First-principles data

Formula; Symmetry; Method; Remark; Result
PbSrZr2O6; Fm-3m; DFT-LDA; -; electron effective mass 0.36 m_e
Bi5SbTe6; P3m1; PBEsol+D3(BJ); doubtful: it includes the strain energy of another functional's geometry; formation energy -0.16 eV/atom
HfZr2CN2; C2/c; DFT (PBE); -; "density of states within about 0.4 eV of the Fermi level 0.275 states/eV per atom; energy relative to the Imm2 order -1.380 meV/atom"
CrBr2; P-3m1; DFT (r2SCAN); -; "density of states at the Fermi level 1.476 states/eV per atom; mean Fermi velocity 1.379 10⁵ m/s; spin polarisation near the Fermi level 100 %; largest spin moment on one atom 3.538 μB"